Computed values

ωB97X gives AuInS$_{2}$ [R-3m] (uniaxial [0001] strain of +2%, laterally clamped) a calculated band gap of 6.1 eV.